DFT results

We ran r²SCAN+rVV10 on a shorted capacitor of wurtzite Al0.67Sc0.33N (0001) between Al(111) electrodes (8 cation planes thick, ordered alloy with zigzag chains of the rarer cation, fcc Al strained to fit the film, abrupt single-domain model, with 1/3 N removed for each outermost cation at its top interface, polarized toward the top interface) (remark: not checked against measurements; an electrode reconstructed) and found that its out-of-plane zero-field polarization of the structure in the film's middle (counted from the layered hexagonal structure) is 104.3 μC/cm², its electric displacement field in the film's middle is 103.4 μC/cm² and its out-of-plane strain in the film's middle (relative to the bulk at the same in-plane lattice) is -0.1 %.
We ran r²SCAN+rVV10 on a shorted capacitor of wurtzite AlN (0001) between Mo(111) electrodes (8 cation planes thick, bcc Mo strained to fit the film, abrupt single-domain model) (remark: not checked against measurements; an electrode reconstructed) and found that its out-of-plane zero-field polarization of the structure in the film's middle (counted from the layered hexagonal structure) is 135.2 μC/cm², its electric displacement field in the film's middle is 135.1 μC/cm² and its out-of-plane strain in the film's middle (relative to the bulk at the same in-plane lattice) is 0.0 %.
When the short-circuited Ru(0001)/Pca2_1-Hf0.5Zr0.5O2(111)/Ru(0001) heterostructure (6 cation planes thick, ordered alloy, hcp Ru strained to fit the film, abrupt single-domain model, polarization counted from cubic fluorite, with 1 O added for each outermost cation at its top interface, polarized away from the top interface) is calculated with r²SCAN+rVV10 (remark: not checked against measurements), the out-of-plane zero-field polarization of the structure in the film's middle (counted from cubic fluorite) is 23.6 μC/cm², the electric displacement field in the film's middle is 21.7 μC/cm², the out-of-plane strain in the film's middle (relative to the bulk at the same in-plane lattice) is 0.2 % and the mean out-of-plane polar cation-anion offset in the bulk is 0.17 Å.
We ran r²SCAN+rVV10 on the short-circuited Ir/o-Hf0.5Zr0.5O2/Ir heterostructure (polar Pca2_1 phase, all layers (111)-oriented) (8-cation-layer film, cation-ordered, fcc Ir electrodes strained to the film's lattice, monodomain, sharp interfaces, polarization referenced to the cubic fluorite phase) (remark: not checked against measurements) and found that its out-of-plane zero-field polarization of the structure in the film's middle (counted from cubic fluorite) is 33.2 μC/cm², its electric displacement field in the film's middle is 33.6 μC/cm², its out-of-plane strain in the film's middle (relative to the bulk at the same in-plane lattice) is 0.0 % and its mean out-of-plane polar cation-anion offset in the bulk is 0.17 Å.
When the short-circuited Ag/BaTiO3/Ag heterostructure (tetragonal P4mm film, all layers (001)-oriented) (17 cation planes thick, ending in TiO2, fcc Ag strained to fit the film, abrupt single-domain model) is calculated with r²SCAN+rVV10 (remark: not checked against measurements; carriers spilled into the film in r2SCAN+rVV10, so barriers and fields reflect a pinned band edge, not the interface), the out-of-plane zero-field polarization of the structure in the film's middle is 20.3 μC/cm².